DFT results

r2SCAN predicts that CuPt4Sc5 (space group No. 123) has a Fermi-level DOS projected onto Sc 3d orbitals (per eV per Sc atom) of 0.53, a Fermi-level DOS projected onto Pt 5d orbitals (per eV per Pt atom) of 0.21 and a Fermi-level DOS projected onto Cu 3d orbitals (per eV per Cu atom) of 0.11.
r2SCAN gives RuScZn2 (space group No. 139) a DOS at EF of 0.34 per eV per atom.
r2SCAN shifted to the HSE06 gap predicts that Li2TaO3 (space group C2/m) has a theoretical optical absorption onset relative to Eg of 0.57 eV, an E_onset (direct absorption, α = 10/μm) of 2.07 eV and an ideal solar cell efficiency for a 0.5 μm thick absorber with direct absorption only of 13.3 %.
r2SCAN predicts that FeMgPtRh (space group No. 216) has a real part of the dielectric function at 633 nm of -0.08 and an imaginary relative permittivity (2nk) at 633 nm of 23.
r2SCAN gives As2Hf (space group No. 140) a theoretical Eg of 0.0 eV.
r2SCAN predicts that Pd8Al17Si4 (space group I41/a) has a single-crystal elastic constant C16 of 6.9 GPa.
r2SCAN predicts that FeS17Th8 (space group No. 12) has a mean Fe Bader volume of 10.9 Å3, a mean Th Bader volume of 20.2 Å3 and a mean S Bader volume of 26.6 Å3.
r2SCAN+rVV10 shifted to the HSE06 gap predicts that C8H10N4Se2 (space group No. 15) has an E_onset (direct absorption, α = 1/μm) of 2.97 eV, a theoretical optical absorption onset relative to Eg of 0.00 eV, an E_onset (direct absorption, α = 10/μm) of 3.28 eV, a 589 nm absorption coefficient due to k-conserving transitions of 0.00 per μm and an ideal solar cell efficiency for a 0.5 μm thick absorber with direct absorption only of 4.8 %.
r2SCAN gives Ba4LaBi3O12 (space group Im-3m) a real part of the dielectric function at 633 nm of 4.6 and an imaginary relative permittivity (2nk) at 633 nm of 2.3.
r2SCAN+rVV10 gives Rb2KInSb2 (space group Ibam) an energy offset between the first and second valence bands of 0.01 eV.
r2SCAN gives CuMgNi (space group No. 74) a magnitude of CQ(Ni) of 18.6 MHz, a highest NQR transition frequency for Ni of 9.32 MHz, a Vzz(Cu) of -6.35 ×10²¹ V/m², a η of the EFG at Cu of 0.08, a magnitude of CQ(Cu) of 33.8 MHz and a highest NQR transition frequency for Cu of 16.9 MHz.
r2SCAN+U predicts that K3AgPu2O9 (space group P-3m1) has a shortest Pu–O distance of 1.93 Å, a shortest Ag–O distance of 2.31 Å and a shortest K–O distance of 2.95 Å.